Simulation summary

At the PBE level, nickel incorporated on the copper sublattice (Ni_Cu) in Cu2TlTe2 (I4/mmm) (1/10 substitution) (remark: doubtful) shows a c of 15.70 Å.
According to r²SCAN+rVV10, a neutral nitrogen vacancy defect (v_N) in r-BN (50 atoms per supercell) has an average outward breathing displacement of the defect's nearest neighbours of -0.115 Å and a largest displacement of a host atom of 0.115 Å.
According to PBEsol, a (001) film of TaC (slab thickness of about 9 Å) has a vacuum work function of 3.6 eV.
According to PBE, Ca2AgGa (Amm2) has an electronic density of states near the Fermi level (within about 0.2 eV) of 0.811 states/eV per atom and a Fermi-surface average of vF of 4.081 10⁵ m/s.
According to PBE, the SrGa2H2 (11-20) surface (P-3m1) (film thickness 6.7 Å) has a calculated bandgap energy of 0.0 eV.
According to r²SCAN, ordered Hf0.5Ti0.5MoS2Te2 (P3m1) (remark: doubtful: it includes the strain energy of another functional's geometry) has a TiMoS2Te2–HfMoS2Te2 mixing energy (P3m1 endmembers as reference) of 2.607 meV/atom.
At the PBE+D3(BJ) level, a neutral sulfur vacancy defect (v_S) (site 4 of 4) in ordered W0.75Mo0.25S2 (P-6m2) (pure-element reservoirs, 48-atom supercell) shows an E_form of 3.5 eV.
At the vdW-DF-C09 level, the MoGeSi (110) surface (I4mm) (film thickness 6.9 Å) shows an electronic density of states near the Fermi level (within about 0.2 eV) of 0.696 states/eV per atom.
According to r²SCAN, a sheet of In5AlTe6 (remark: doubtful) has an electron affinity χ of 3.6 eV.
At the LDA level, a sheet of GaSe (P-6m2) (layer number N = 1) shows an energy of cleavage of 0.1 J/m².
According to MACE-MPA-0 (machine-learned potential), the AgCu2Al3O6 (100) surface (C2/m) (film thickness 19.4 Å) has a specific surface energy of 2.3 J/m².
According to r²SCAN, W substituting for Ti in B2 TiRu (Pm-3m) (1 in 16) has a lattice constant a of 3.071 Å, a ⟨d⟩ from the doped site to its 8 NNs of 2.652 Å and a volume change per atom of 0.086 %.